DFT results

crystal & case & method & remark & result \\
\hline
Si(100)-(2×1), with one H on each dimer atom & V atom (in Cl2OV; bonded to O and 2 Cl, and to Si of the surface) of the adsorbed product of the step Si-H* + VOCl3 → Si-VOCl2* + HCl, coverage 0.85 per nm² & r2SCAN ΔSCF on r2SCAN+rVV10 geometries & not checked against measurements; the product may have lower forms; less sure, as electrons probably drifted into a level that the hole pulls down; less sure for a transition metal in a compound & ΔE$_b$(V 2p3/2) relative to the V site with bonds to O and 3 Cl in an isolated VOCl$_3$ molecule -4.65 eV; vanadium 2p3/2 shift, final-state (screening) part, relative to V bonded to O and 3 Cl in gaseous VOCl$_3$ -3.18 eV \\
β-Si3N4(0001) with 6.0 NH2 and 6.0 NH per nm² & V atom (in Cl2OV; bonded to O and 2 Cl, and to N of the surface) of the adsorbed product of the step N-H* + VOCl3 → N-VOCl2* + HCl, coverage 0.67 per nm² & HSE06 ΔSCF on r2SCAN+rVV10 geometries & not checked against measurements; the product may have lower forms; less sure, as electrons probably drifted into a level that the hole pulls down; less sure for a transition metal in a compound & ΔE$_b$(V 2p3/2) relative to the V site with bonds to O and 3 Cl in an isolated VOCl$_3$ molecule -4.04 eV \\
α-cristobalite SiO$_2$(101) with 4.9 Q³ silanols/nm² & V atom (in C9H22O4V; bonded to 4 O, and to O of the surface) of the adsorbed product of the step O-H* + VO(OiPr)3 → O-V(OH)(OiPr)3*, coverage 0.61 per nm² & HSE06 ΔSCF on r2SCAN+rVV10 geometries & not checked against measurements; the product may have lower forms; less sure for a transition metal in a compound & core-level V 2p3/2 binding-energy shift (relative to V bonded to 4 O in gaseous VO(OiPr)3) 1.07 eV \\